First-principles data

- monoclinic Mg2Cd4S2TeSe3 (space group C2, no. 5): r²SCAN formation energy referenced to the Immm phases of MgCd2SSe2 and MgCd2STe2 7.135 meV atom⁻¹